First-principles data

revPBE gives a (010) slab of Cd2ZnS2Se (Cm) (8.0 Å thick layer) (remark: doubtful: it includes the strain energy of another functional's geometry) a surface energy of 0.27 J/m2.

DFT (LDA) predicts that a (100) slab of Ca4PSbO (I4mm) (11.3 Å thick layer) has a surface energy of 1.06 J/m2.